Simulation summary

OSG (SiCOH) with two methyl groups per three Si atoms (modeled as Si$_{27}$C$_{18}$O$_{45}$H$_{54}$), reaction Si-O + NH3 → Si-NH2 + H-O of one molecule with one Si-O bond, at one 1.63 Å bond picked for a low product, with the attacked Si bonded to 3 O and 1 C, and the leaving O to 2 Si at an angle of 138° to the bond, with the molecule beside it, before it reacts; r2SCAN+rVV10 (remark: the glass is a bond-switching model); Si···O separation of the attacked centre and the leaving atom: 1.70 Å; distance between the attacked Si and the N of the molecule: 2.13 Å; separation between the incoming molecule's N and the transferred H: 1.02 Å; O(leaving)–H(transferred) distance: 2.55 Å